{"formula": "ordered In0.25Ga0.75", "sg": "R-3m", "xc": "DFT-r2SCAN", "volume [Å³/atom]": 20.6}
{"formula": "AlCuCa", "sg": "P-6m2", "xc": "DFT-r2SCAN", "magnetic moment [μB/atom]": 0.00}
{"formula": "Ag2K3Cl5", "sg": "Imm2", "xc": "r2SCAN+rVV10", "magnetic moment [μB/atom]": 0.00}
{"formula": "HgCl2", "sg": "Pnma", "xc": "DFT-r2SCAN", "magnetic moment [μB/atom]": 0.00}
{"formula": "ZrLiCsTe3", "sg": "Cmcm", "xc": "DFT-r2SCAN", "theoretical band gap [eV]": 0.54}
{"formula": "AuNa3Te2", "sg": "Ibam", "xc": "r2SCAN+rVV10", "volume [Å³/atom]": 30.7}
{"formula": "KReO4", "sg": "I41/a", "xc": "DFT-r2SCAN", "magnetic moment [μB/atom]": 0.00}
{"formula": "half-Heusler SnInLi", "sg": "F-43m", "xc": "DFT-r2SCAN", "density [g/cm³]": 5.28, "energy above competing phases [meV/atom]": 36, "cohesive energy [eV/atom]": 2.68, "states at Fermi level [per eV per atom]": 0.04}